crystal; symmetry; method; result
Ti2Sn(PO4)3; R-3c, #167; r2SCAN+U; "electron effective mass for density of states calculations 7.3 m_e; CB effective density of states at room temperature 5e+20 per cm³; spacing of the two lowest conduction bands in the spin channel of the CBM 0.00 eV; absolute energy difference between the majority- and minority-spin conduction band edges 1.18 eV; valence-band hole effective mass 6.9 m_e; hole density-of-states effective mass 6.1 m_e"
C6H6CdN4; P-1, #2; r2SCAN+rVV10; "electron effective mass for density of states calculations 9.4 m_e; CB effective density of states at room temperature 7.2e+20 per cm³; energy separation between the two lowest conduction bands 0.00 eV; hole density-of-states effective mass 14 m_e; Nv at room temperature 1.4e+21 per cm³; valence-band separation Ev1 − Ev2 0.18 eV"